crystal; symmetry; functional; remark; formation energy [eV/atom]
monoclinic La4AlSiNO8; #14; BLYP; doubtful: it includes the strain energy of another functional's geometry; -3.40